* emplectite (BiCuS2): HSE06 hybrid DFT computed least direct gap 1.49 eV [experimental value: band gap 1.65 eV]
* Er2SiO5 (C2/c): HSE06 hybrid DFT (remark: 4f levels left out) computed least direct gap 6.11 eV, computed band gap with spin-orbit coupling 5.92 eV
* magnesium rhodium sulfide MgRh2S4 (Fd-3m, cubic): HSE06 hybrid DFT computed least direct gap 2.22 eV, computed band gap with spin-orbit coupling 2.15 eV
* strontium chromium oxide Sr3CrO5 (P4/ncc, tetragonal): HSE06 hybrid DFT computed least direct gap 3.65 eV
* yttrium telluride Y2Te3 (R-3m, rhombohedral): HSE06 hybrid DFT computed least direct gap 2.34 eV, computed band gap with spin-orbit coupling 1.34 eV
* molybdenum oxide MoO2 (I4/m, tetragonal): HSE06 hybrid DFT computed least direct gap 1.67 eV
* CdIn2As2Te (P3m1): HSE06 hybrid DFT computed least direct gap 0.41 eV, computed band gap with spin-orbit coupling 0.19 eV
* bismuth tantalum oxide Bi7Ta3O18 (P1, triclinic): HSE06 hybrid DFT computed least direct gap 3.88 eV, computed band gap with spin-orbit coupling 3.32 eV